First-principles data

At the PET-OMat-S (machine-learned potential) level, MoSi2-type AlAu2 (remark: without LO-TO splitting) shows a highest phonon wavenumber at q = 0 (without LO–TO splitting) of 182 cm-1.